Task: estimate the MACE-MPA-0 (machine-learned potential) result for ScAlSi2 (space group P-3m1, no. 164).
Answer: formation energy per atom -0.33 eV per atom